r2SCAN+rVV10 gives the (10-14) facet of CsBaBr3 (R3c) an E_surf of 0.26 J/m2.
DFT (r2SCAN) gives the (102) surface of Nb5Bi (P42/mmc) an E_surf of 2.04 J/m2.